## fluorinated monoclinic HfO₂(001) surface with 7.6 bridging F atoms per nm², surface Hf atom (bonded to 4 O and 2 F, and to Cl of the adsorbate; 1.0 Å below the adsorbate-free surface's top heavy atom; Hf-O 2.02 to 2.24 Å, Hf-F 2.08 to 2.11 Å, Hf-adsorbate Cl 2.75 Å) beside intact adsorbed AlCl3, adsorbate coverage of 0.95 per nm²
HSE06 ΔSCF on r2SCAN+rVV10 geometries results
remark: its lab check passed, but had no case like this; one of several forms of this termination; the surface is metastable, as it has a lower form; its calibration, in a metal, may not carry over; less sure for a transition metal in a compound
EB(Hf 4f7/2) (adsorbate-free surface E_vac = 0, calibrated to one experimental line): 23.26 eV